Computed values

rhombohedral perovskite LaAlO3 by G0W0@r²SCAN, with spin-orbit coupling where it matters, at 300 K -> density-of-states mass of the holes by G0W0 6.18 mₑ
Fe5Co (Cmmm) by r²SCAN -> formation energy -0.1 eV per atom
MgGaAl(118) slab (I4_1/amd, no. 141) by r²SCAN -> surface energy 0.6 J/m²
CIF3(001) slab (Cmce, no. 64) by r²SCAN+rVV10 -> surface energy 0.1 J/m²
CdAl2O4 (R-3, no. 148) by r²SCAN0 -> static dielectric constant 6
Nb2FeB2 (P4/mbm, no. 127) by r²SCAN -> largest atomic moment 2.34 μB, magnetisation 0.00 T, size of the spin polarisation at Fermi level 0.00 %, lead of parallel spins over the best other order -50 meV per magnetic atom
α-Sb2Te3 by HSE06 with spin-orbit coupling -> inversion energy by HSE06 (negative if inverted) -0.25 eV, band gap by HSE06 with spin-orbit coupling 0.18 eV, topological band gap by HSE06 0.18 eV
CaGa2Te4 (I422, no. 97) by DD-r²SCANH with spin-orbit coupling -> computed band gap 0.8 eV